First-principles data

Compound; Space group; Case; Method; Result
MgZn2O3; P3m1; -0.75% biaxial strain in the (10-10) plane; PBEsol; "m_h* (harmonic average over directions) 0.734 m0; elastic strain energy 0.844 meV atom⁻¹; avg. in-plane stress (+ = tension) -1.340 GPa"
KAgBr3; R3c; -; revPBE+D3(BJ); DOS near E_F (about ±0.2 eV) 0.326 states/eV per atom